* HoFe3Cu2 (P6/mmm, no. 191): PET-OMat-S (machine-learned potential) ΔH_f -0.02 eV atom⁻¹
* Hf2TaSe3Te3 (P3m1): rev-vdW-DF2 ΔH_f -0.88 eV atom⁻¹